First-principles data

Within GGA-PBEsol, TiAl2Si (space group Cmcm) is found to have an elastic Debye temperature of 555.1 K.
B1 Ga1 In1 P3 (space group Imm2, #44) was studied in PET-MAD-S 1.6 (machine-learned potential), where its elastic Debye temperature equals 447.7 K.
Within HSEsol, Ga3 In1 P2 Sb2 (space group Pm, #6) is found to have an elastic Debye temperature of 304.8 K.
Nb1 W3 (space group Cmcm, #63) was studied in GGA-PBEsol, where its elastic Debye temperature equals 374.1 K.